Compound & System & Functional & Remark & Work function of the uncoated surface [eV] \\
\hline
bare (110)-oriented tantalum surface & ordered monolayer of the alcohol C8H18O (R-OH → RO* + ½ H2, R = octyl), molecular coverage 3.72 nm⁻², 2 per periodic cell & optB88-vdW on rev-vdW-DF2 geometries & not checked against measurements; noisy by about 0.05 eV & 4.99 \\
bare Ir(111) & ordered monolayer of C6H6O (R-OH → RO* + ½ H2, R = phenyl), 5.24 molecules per nm², 2 per cell & rev-vdW-DF2 & not checked against measurements & 5.78 \\
bare Cu(110) & ordered monolayer of the thiol C18H38S (R-SH → RS* + ½ H2, R = octadecyl), 5.58 molecules per nm², 1 per cell & BEEF-vdW on rev-vdW-DF2 geometries & not checked against measurements & 4.65 \\
bare (111)-oriented aluminum surface & ordered monolayer of the amine C12H27N (R-NH2 → RNH2*, R = dodecyl), molecular coverage 3.63 nm⁻², 1 per periodic cell & optB88-vdW on rev-vdW-DF2 geometries & not checked against measurements; noisy by about 0.05 eV & 4.23 \\